## Li4OBr2 [I4/mmm], (100) surface, 9.7 Å film
WC results
theoretical smallest valence-to-conduction band gap at the same k-point: 4.003 eV

## Hf3S2Se2Te2 [C2], 2D sheet, 2 layers
HSE12s results
theoretical electronic band gap: 0.93 eV

## Ti5NbC6 [C2/m], (010) surface, 9.2 Å film
hybrid DFT (HSE06) results
D(E) averaged from about 0.2 eV below to about 0.2 eV above EF: 0.255 states/eV per atom

## Sc4RuPd3 [P4/mmm]
vdW-DF2 results
D(E) averaged from about 0.4 eV below to about 0.4 eV above EF: 0.595 states/eV per atom

## Ca5Ga [P4/mmm]
SCAN+rVV10 results
remark: doubtful: it includes the strain energy of another functional's geometry
formation energy from the elements: -0.16 eV per atom

## FeCdC2O6 [R-3]
DFT (r2SCAN) results
lattice constant a: 4.824 angstrom
cell length c: 15.70 angstrom

## ZnSe [P42/mnm]
TM results
theoretical electronic band gap: 1.67 eV
observed: ZnSe (zincblende, F-43m): band gap = 2.7 eV (298 K)

## pyrite-type GeN2
r2SCAN+D3(BJ) results
theoretical widest gap in the density of states around EF: 3.066 eV
theoretical HOMO-LUMO gap: 3.066 eV

## RuPS [P21/c], (001) surface, 5.4 Å film
HISS results
theoretical smallest valence-to-conduction band gap at the same k-point: 1.006 eV

## GeSi5 [C2], Si_Ge^× center, 48-atom cell
MGGAC results
theoretical widest gap in the density of states around EF: 1.195 eV
theoretical HOMO-LUMO gap: 1.195 eV

## Ti8C2N [C2/m], (001) surface, 13.4 Å film
AM05 results
remark: doubtful: it includes the strain energy of another functional's geometry
γ_surf: 2.08 J/m^2

## CsRbK4O2Cl2 [P4/m]
r2SCAN-L results
electron band mass: 0.42 m0

## ZnRbP [P-6m2]
MACE-MPA-0 (machine-learned potential) results
volume: 27.3 Å³/atom

## TaHf2Ge6 [C222], V_Hf^× center, 36-atom cell
hybrid DFT (HSE06) results
D(E) averaged from about 0.4 eV below to about 0.4 eV above EF: 0.271 states/eV per atom

## BiIn3Sb2S6 [Cm]
vdW-DF2 results
theoretical electronic band gap: 0.81 eV

## Ir5WTi6 [Cmmm], (010) surface, 6.4 Å film
SOGGA results
remark: doubtful: it includes the strain energy of another functional's geometry
γ_surf: 2.48 J/m^2

## Au6Sr3Ba [Amm2]
PET-OMAD-S (machine-learned potential) results
volume: 27.2 Å³/atom

## CuNiHfMg [F-43m]
DFT (PBEsol) results
D(E) averaged from about 0.2 eV below to about 0.2 eV above EF: 0.715 states/eV per atom
mean carrier speed at the Fermi energy: 4.332 10⁵ m/s
VRH shear modulus G: 53.21 GPa
polycrystalline Young's modulus (Hill): 140.0 GPa
elastic modulus C11: 177.5 GPa
elastic modulus C12: 101.4 GPa

## Au2La3Si4 [C2/m], (001) surface, 8.3 Å film
HSE12 results
work function: 3.94 eV

## Ga2ZnPt2 [P4/mbm]
vdW-DF-C09 results
D(E) averaged from about 0.2 eV below to about 0.2 eV above EF: 0.190 states/eV per atom

## CdZnMg4O6 [Pm]
DFT (PBEsol) results
electron band mass: 0.26 m0

## NiCuIn4 [P4/mmm]
hybrid DFT (HSE06) results
remark: doubtful: it includes the strain energy of another functional's geometry
formation energy from the elements: -0.14 eV per atom

## Pt3Fe [P4/mmm], vanadium substituting for Fe, 1 in 8
DFT (PBEsol) results
D(E) averaged from about 0.4 eV below to about 0.4 eV above EF: 0.955 states/eV per atom
DOS spin polarization near EF: -4.32 %
total spin moment per cell: 4.811 μ_B
highest spin moment of any atom: 3.315 μ_B

## discandium carbide [R-3m], V_C^× center, 36-atom cell, Sc-rich
DFT (LDA) results
remark: doubtful: it includes the strain energy of another functional's geometry
ΔEf: 0.21 eV